First-principles data

Crystal & System & Method & Remark & ¹H isotropic hyperfine coupling constant [MHz] & ¹H A-tensor principal value (smallest by absolute value) [MHz] & ¹H A-tensor principal value (middle by absolute value) [MHz] & Largest-magnitude principal value of the ¹H hyperfine tensor [MHz] \\
\hline
reduced-density amorphous InGaZnO4 (ρ = 4.75 g cm⁻³) & H atom (neighbours Ga at 1.64 Å (which has 3 O), Zn at 1.75 Å (3 O); nearest O at 2.87 and 2.92 Å) at an O vacancy holding one H (charge 0; as H on metal; the missing O was bonded to 1 In, 1 Ga and 1 Zn; nearest metals Zn at 1.7 Å, Ga at 1.9 Å, In at 2.8 Å, Ga at 3.2 Å and Zn at 3.7 Å) & DFT (r2SCAN) & not checked against measurements; a learned potential made the glass; it may ionize in a larger cell; this form is never the stable one in HSE06 & 22.2 & 17.9 & 19.3 & 29.4 \\